| Formula | Symmetry | Case | Functional | Remark | Formation energy [eV] |
|---|---|---|---|---|---|
| VBiO₄ | Pbcn, #60 | neutral vacant O site (2-fold site), 48-atom cell, from the pure elements | DFT (r2SCAN) | doubtful: it includes the strain energy of another functional's geometry | 4.02 |
| WO₃ | P4/mmm, #123 | neutral O self-interstitial, under +2% of biaxial strain in the (001) plane, 32-atom cell, O-rich | DFT (r2SCAN) | doubtful: it includes the strain energy of another functional's geometry | 3.19 |
| BaPbNb2O6 | P4/mmm | neutral O vacancy (site 2 of 2), 30-atom cell, from the pure elements | MACE-MPA-0 (machine-learned potential) | - | 4.54 |
| Zn₄CdMgO₆ | Cm, #8 | neutral vacant Zn site (site 3 of 4), 36-atom cell, from the pure elements | MACE-MPA-0 (machine-learned potential) | - | 4.23 |
| GeSiO4 | P21 | neutral O vacancy (site 2 of 4), 24-atom cell, from the pure elements | SevenNet-0 (machine-learned potential) | - | 3.45 |
| TiCu₄P₂As₂ | P4/mmm, #123 | neutral As antisite on the Ti site, 36-atom cell, from the pure elements | optB88-vdW | doubtful: it includes the strain energy of another functional's geometry | 4.20 |
| spinel Cr₂ZnSe₄ | - | neutral vacant Cr site, 28-atom cell, from the pure elements | DFT (LDA) | doubtful: it includes the strain energy of another functional's geometry | 2.80 |
| TiO2-II | Pbcn | neutral Ti vacancy, 24-atom cell, O-rich | DFT-PBEsol | doubtful | 6.23 |
| In₆GaP₇ | R3m, #160 | neutral vacant P site (site 1 of 7), 42-atom cell, from the pure elements | DFT-PBEsol | doubtful | 2.32 |
| HfAl | P4/mmm | neutral H interstitial, 32-atom cell, Al-rich | AM05 | doubtful: it includes the strain energy of another functional's geometry | -0.09 |
| Ga3AlP4 | P3m1 | neutral Al-on-Ga antisite (site 3 of 3), 32-atom cell, from the pure elements | DFT-PBEsol | - | -0.34 |
| Sr2RuNbO6 | I4/m | neutral O vacancy (4-fold site), 30-atom cell, from the pure elements | MACE-MPA-0 (machine-learned potential) | - | 4.46 |
| CuAu-ordered In₀.₅Ga₀.₅Sb | - | neutral In antisite on the Ga site, 32-atom cell, from the pure elements | DFT (LDA) | doubtful: it includes the strain energy of another functional's geometry | -0.18 |
| Mo₃WSSe₇ | P3m1, #156 | neutral Cu interstitial defect, 36-atom cell, from the pure elements | PET-OMat-S (machine-learned potential) | doubtful: it includes the strain energy of another functional's geometry | 1.26 |
| GeSi₂C₂Sn | P3m1, #156 | neutral vacant C site (next to 4 Si), 24-atom cell, from the pure elements | DFT (r2SCAN) | - | -0.27 |
| SnSi3 | P3m1 | neutral Si vacancy (next to 1 Si and 3 Sn), 36-atom cell, Si-rich | DFT (r2SCAN) | doubtful | 1.16 |
| LaPb3 | P4/mmm | neutral La interstitial, under +1% of biaxial strain in the (001) plane, 32-atom cell, La-rich | DFT-PBEsol | - | 1.23 |
| Sn₃S₂Se | P3̄m1, #164 | neutral Sn antisite on the S site, 24-atom cell, from the pure elements | DFT-PBEsol | doubtful | 1.98 |
| Pd | Fm-3m | neutral N interstitial, 27-atom cell, from the pure elements | PW91 | doubtful: it includes the strain energy of another functional's geometry | 1.55 |
| In₂Ru | Fddd, #70 | neutral H interstitial defect, 24-atom cell, In-rich | DFT (r2SCAN) | doubtful: it includes the strain energy of another functional's geometry | 0.66 |
| Hf₄CN₃ | Pm3̄m, #221 | neutral N antisite on the C site, 32-atom cell, from the pure elements | DFT (r2SCAN) | - | -1.32 |
| sinoite (Si₂N₂O) | - | neutral vacant Si site, 30-atom cell, from the pure elements | DFT (r2SCAN) | doubtful: it includes the strain energy of another functional's geometry | 13.11 |
| TiSiC₂ | P3m1, #156 | neutral vacant C site (site 1 of 8), 48-atom cell, from the pure elements | DFT-PBE | - | 1.03 |
| Hf2ZrW3N6 | P-6 | neutral W vacancy (6-fold site), 36-atom cell, from the pure elements | DFT-PBEsol | - | 2.61 |
| Sc5InN6 | P2/m | neutral N vacancy (site 4 of 4), 24-atom cell, from the pure elements | PET-OMat-S (machine-learned potential) | - | 3.84 |
| Al₈CuPtW₂ | P4/mmm, #123 | neutral Pt antisite on the Al site, 24-atom cell, from the pure elements | DFT (r2SCAN) | - | 1.02 |
| Al2NP | P3m1 | neutral N-on-P antisite, 36-atom cell, from the pure elements | PBE+D4 | doubtful: it includes the strain energy of another functional's geometry | -2.03 |
| HfZrO4 | I41/a | neutral Zr-on-Hf antisite, 24-atom cell, from the pure elements | PET-OMat-S (machine-learned potential) | - | 0.27 |
| NbGe₂ | P3₂12, #153 | neutral Nb antisite on the Ge site, 27-atom cell, Nb-rich | vdW-DF-cx | doubtful: it includes the strain energy of another functional's geometry | 0.96 |
| W₃TaS₇Se | P3m1, #156 | neutral vacant S site (site 5 of 7), 36-atom cell, from the pure elements | rev-vdW-DF2 | doubtful: it includes the strain energy of another functional's geometry | 3.61 |
| AlScYN₃ | P1, #1 | neutral vacant Y site (site 2 of 2), 24-atom cell, from the pure elements | DFT (r2SCAN) | - | 8.50 |
| ordered Ge₀.₆₂₅Si₀.₃₇₅ | P3m1, #156 | neutral Ge antisite on the Si site (site 2 of 3), 32-atom cell, Ge-rich | RPBE | doubtful: it includes the strain energy of another functional's geometry | 0.20 |